{"formula": "isolated Mg atom on unsupported graphene with a divacancy whose rim has 4 C sites occupied by O", "xc": "HSE06+rVV10 on r2SCAN+rVV10 geometries", "remark": "the same calculation in r2SCAN+rVV10 missed its lab check", "E_bind at the most favourable binding site, free-atom reference, positive when bound [eV]": 0.53, "energy of the lowest-energy site referenced to the adatom on the pristine sheet [eV]": -0.36}
{"formula": "single Fe atom on suspended single-layer 1H-WSe2 with one V_Se in the top face", "xc": "rev-vdW-DF2 on r2SCAN+rVV10 geometries", "remark": "the same calculation in r2SCAN+rVV10 missed its lab check", "E_bind at the most favourable binding site, free-atom reference, positive when bound [eV]": 3.69, "transition-state energy for penetration relative to the free atom [eV]": -0.92, "energy of the lowest-energy site referenced to the adatom on the pristine sheet [eV]": -2.16, "energy of the penetration transition state referenced to the adatom on the pristine sheet [eV]": 0.62}